When GePt6SiTa (space group P-6, no. 174) is calculated with WC (remark: doubtful: it includes the strain energy of another functional's geometry), the mixing energy relative to Pt6Ge2Si and Pt6Ta2Si in the P-6 structure is 45.24 meV per atom.